DFT results

At the r2SCAN+rVV10 level, a slab model of the orthorhombic Pca21 HfO2 (111) surface (free-standing, 8 cation layers) (polar axis c, with 4 × (O replaced by 2 F) on each face per 45 Å² cell) (remark: not checked against measurements) shows a change from the bulk in the spacing between cation layers 2 and 3 (counted from the polarization's positive face) of 0.2 %, a change from the bulk in the spacing between cation layers 3 and 4 (counted from the polarization's positive face) of 0.6 %, a change from the bulk in the spacing between cation layers 4 and 5 (counted from the polarization's positive face) of 0.7 %, a change from the bulk in the spacing between cation layers 5 and 6 (counted from the polarization's positive face) of 0.9 % and a change from the bulk in the spacing between cation layers 6 and 7 (counted from the polarization's positive face) of 1.1 %.